DFT results

## clean c-TaN(100) substrate, distorted, after COS adsorption, coverage 0.65 per nm², intact
vdW-DF2 results
remark: the thin slab distorts; the surface is metastable, as it has a lower form; a bond of the surface opens
shortest bond from adsorbate O to surface Ta: 1.97 Å